Computed values

Calculations on orthorhombic Sn₃PbS₃Se (space group Pmmm) with PET-OMat-S (machine-learned potential) yield a volume of 26 Å³ per atom.

With r2SCAN, we obtain for CdHgSTe (space group Pm) an energy of formation of -0.4 eV per atom.

Calculations on monoclinic Ca₃La₂ (space group C2/m) with r2SCAN yield a density of states within about 0.4 eV of the Fermi level of 1.271 states/eV per atom.

With PBEsol, we obtain for orthorhombic Ru₂CuAl (space group Pmmm) (on the lattice of Pt2CuAl) a density of states within about 0.2 eV of the Fermi level of 1.430 states/eV per atom and a mean Fermi velocity of 2.934 10⁵ m/s.

Calculations on trigonal BaSi₂ (+1.5% biaxial strain in the (10-10) plane, other dimensions held) with PBEsol yield a lowest optical phonon at the zone centre (negative if imaginary) of 135.2 cm⁻¹.

With MS1, we obtain for orthorhombic Sc₂HfSe₄ (space group Cmmm) a volume of 23 Å³ per atom.

With MACE-MPA-0+D3(BJ) (machine-learned potential), we obtain for orthorhombic InGaAl₃P₅ (space group Imm2) a volume of 21 Å³ per atom.

Calculations on orthorhombic BaCd₂Ge₂ (space group Fmmm) with PBEsol yield a density of states within about 0.4 eV of the Fermi level of 0.316 states/eV per atom and a highest zone-centre vibration of the computed cell of 216.6 cm⁻¹.

Calculations on Hf2WB2 (space group P4/mbm) with revTPSS yield a density of states within about 0.2 eV of the Fermi level of 0.439 states/eV per atom.

Calculations on Sr3Y2O6 (space group I4/mmm) with PBEsol yield a mean electron mass of 0.39 electron masses.

With PBEsol, we obtain for Pd7Cd (space group Fm-3m) a volume of 15 Å³ per atom.

With HSE06, we obtain for trigonal KLaGeF₆ (space group P3) (remark: without LO-TO splitting) a top optical phonon of 445 cm⁻¹.